First-principles data

TiVW2 (Fm-3m)
functional: DFT (r2SCAN)
formation energy: 0.04 eV per atom

YGe (111) on a CaS (100) substrate
functional: r2SCAN+rVV10
remark: this method failed a lab check: work of separation
work of separation: 0.670 J/m²

Mg3Pt on ZrO2
functional: DFT (r2SCAN)
remark: a learned potential made the glass; this method failed a lab check: effective work function on HfO₂
effective work function: 3.52 eV

Hf on a SiGe (100) substrate
functional: r2SCAN with HSE06 band edges
electron barrier: 0.254 eV
hole barrier: 0.781 eV

GaN/InAlN (In content 6.25%) heterostructure on a (0001) AlN substrate
functional: HSE06 with spin–orbit coupling
remark: this method failed a lab check: barrier for holes
hole barrier from the first layer into the second: 0.692 eV

Hg0.6875Zn0.3125Se0.25Te0.75/Zn0.125Cd0.875Se0.375Te0.625 heterostructure on a (001) CdTe substrate
functional: HSE06 with spin–orbit coupling
remark: a layer has next to no gap
electron barrier from the first layer into the second: 0.615 eV
hole barrier from the first layer into the second: 0.397 eV
calculated first layer's gap: 0.0489 eV
calculated second layer's gap: 1.06 eV

Pm-3m Ca3PN(100) on I4/mmm Ca4P2O(001), fit 2
functional: r2SCAN+rVV10
work of separation: 1.22 J/m²
shortest distance across: 2.21 Å
interface dipole: 0.109 eV

P63/mmc Ti(0001) on P63/m Si3N4(10-10)
functional: r2SCAN+rVV10
shortest distance across: 2.16 Å
interface dipole: -0.416 eV

CaF2 (110) on top of ZnTe (110)
functional: r2SCAN+rVV10 with HSE06 band edges
valence offset (film less substrate): -4.38 eV
conduction offset (film less substrate): 3.08 eV

Fm-3m HfO2(111) on P-1 In4Sn3O12(01-1)
functional: r2SCAN+rVV10 with HSE06 band edges
valence offset (film less substrate): 0.539 eV
conduction offset (film less substrate): 3.19 eV

FePt (001)/Zn2SnO4 (001) [spinel (100)] contact
functional: r2SCAN+rVV10 with HSE06 band edges
remark: this method failed a lab check: a barrier's change between two metals on one substrate
electron barrier: -0.220 eV
hole barrier: 3.04 eV

Ge (111) on a GaGeTe (0001) substrate
functional: r2SCAN+rVV10
work of separation: 0.683 J/m²
shortest distance across: 3.45 Å
interface dipole: 0.342 eV